compound; space group; functional; lowest optical phonon at the zone centre (negative if imaginary) [cm⁻¹]
Ni2Mo; P63/mmc, No. 194; EAM (force field); 60.29